First-principles data

According to r2SCAN+rVV10//rev-vdW-DF2, the reaction Al(C2H5)3I* → Al(C2H5)2I* + C2H5* on Al-terminated D023-ZrAl3(110) (remark: the same calculation in rev-vdW-DF2 missed its lab check; an earlier saddle may be higher; a reactant or product has no intact minimum) has an activation barrier from the adsorbed reactant of 0.44 eV. According to optB88-vdW//rev-vdW-DF2, the reaction Ti(N(CH3)2)Cl* → TiCl* + N(CH3)2* on Si/Ti-terminated C54-TiSi2(131) (axes a < b < c) (remark: the same calculation in rev-vdW-DF2 missed its lab check; the saddle has no imaginary mode on a rigid slab) has an activation barrier from the adsorbed reactant of 1.36 eV. At the rev-vdW-DF2 level, cyclo[CH2CH2CHCHCH]* decomposition to adsorbed cyclopentadiene and adsorbed atomic hydrogen on Al-terminated NiAl(100) (remark: this method missed its lab check; the barrier may be too low, as DFT didn't follow the whole path) shows an activation barrier from the adsorbed reactant of 0.86 eV. At the r2SCAN+rVV10//rev-vdW-DF2 level, the loss of one F atom from adsorbed SiF3CH3 to the Pt(111) surface, leaving SiF2CH3* and F* (remark: the same calculation in rev-vdW-DF2 missed its lab check) shows an activation barrier from the adsorbed reactant of 1.13 eV and an energy of the transition state relative to the gas-phase reactant of 0.69 eV. According to rev-vdW-DF2, the reaction NiCp(NO)* → Ni(cyclo[CCHCHCHCH])(NO)* + H* on Ni/Si-terminated NiSi(111) precovered with 2.6 N(CH3)2 per nm² (1.16 nm² surface supercell) (remark: this method missed its lab check on clean surfaces' barriers; the layer rearranges into a higher form than its reference, and a lower one may exist; an adsorbed state may be short-lived; a lower path may have been missed) has an activation barrier from the adsorbed reactant of 1.63 eV. According to r2SCAN+rVV10//rev-vdW-DF2, the reaction Al(CH3CH(CH2)CH3)2(dmap)* → Al(CH3CH(CH2)CH3)(dmap)* + CH3CH(CH2)CH3* on Al/Cu-terminated η2-CuAl(001) (axes b < c < a) (dmap: 1-dimethylamino-2-propoxide) (remark: the same calculation in rev-vdW-DF2 missed its lab check) has an activation barrier from the adsorbed reactant of 0.28 eV and an energy of the transition state relative to the gas-phase reactant of -2.24 eV. At the rev-vdW-DF2 level, HCOOH(ads) → HCO(ads) + OH(ads) on I-covered Mo(110), initial I coverage 5.3 atoms nm⁻² (1.12 nm² surface supercell) (remark: this method missed its lab check on clean surfaces' barriers; the layer rearranges into a higher form than its reference, and a lower one may exist) shows an activation barrier from the adsorbed reactant of 0.27 eV, a reverse activation barrier from the separately adsorbed products of 1.51 eV and an energy of the transition state less that on the clean surface, both relative to the gas of 0.87 eV. According to r2SCAN+rVV10//rev-vdW-DF2, the reaction Ir(CH2CH)(C2H4)(acac)* → Ir(CH2CH)(acac)* + C2H4* on Ir(100) (acac: acetylacetonate) (remark: the same calculation in rev-vdW-DF2 missed its lab check; DFT didn't follow the whole path) has an activation barrier from the adsorbed reactant of 0.64 eV. At the r2SCAN+rVV10//rev-vdW-DF2 level, CpRh(COD)* -> CpRh(cyclo[CH2CH2CHCHCH2CHCHCH])* + H* on rhodium(100) (cod: 1,5-cyclooctadiene) (remark: the same calculation in rev-vdW-DF2 missed its lab check) shows an activation barrier from the adsorbed reactant of 1.12 eV and an energy of the transition state relative to the gas-phase reactant of -1.28 eV. At the RPBE//rev-vdW-DF2 level, the reaction Ti(N(CH3)2)2Cl2* → Ti(N(CH3)2)Cl2* + N(CH3)2* on Al-terminated γ-TiAl(110) precovered with 5.8 C2H5 per nm² (1.37 nm² surface supercell) (remark: the surface itself rearranges; may include the slab's own magnetism; the layer rearranges into a higher form than its reference, and a lower one may exist; may include a further rebuilding of the surface; only an estimate, as no saddle converged; the reactant is unbound in this method, so this means little) shows an activation barrier from the adsorbed reactant of 4.55 eV. At the rev-vdW-DF2 level, SiH3Cl* → SiH2Cl* + H* on Si-terminated PtSi(011) (b < a < c) with 6.3 Cl nm⁻² preadsorbed (1.58 nm² surface supercell) (remark: this method missed its lab check on clean surfaces' barriers) shows an activation barrier from the adsorbed reactant of 0.70 eV and an energy of the transition state relative to the gas-phase reactant of 0.45 eV. At the RPBE//rev-vdW-DF2 level, CHCHCHCHC* → CHCHC* + C2H2* on HfSi(210) (Si-term., b < c < a) (remark: a much lower path may exist) shows an activation barrier from the adsorbed reactant of 1.75 eV.